Calculated properties

When HgAl2GeAs4 (I-42m) is calculated with r2SCAN+rVV10, the calculated Eg is 0.96 eV.